According to DFT (PBEsol), Fe substituting for Ir in TiIrCoAl (F-43m) (1 in 8) (remark: doubtful: the average over energy may be far from the value at the Fermi level itself, and can even change the other way) has a spin polarization near E_F of 47.39 %.
According to r2SCAN meta-GGA, vanadium-site Fe in spinel Mg2VO4 (substitution level 1/4) has a spin polarization near E_F of 65.04 %, a net magnetic moment of the simulation cell (spin only) of 7 μB and a maximum atom-resolved spin moment of 3.898 μB.
At the HSE06 hybrid DFT level, In-site Y in hexagonal Ni3In (substitution level 1/6) (remark: doubtful: the average over energy may be far from the value at the Fermi level itself, and can even change the other way) shows a spin polarization near E_F of -27.90 %.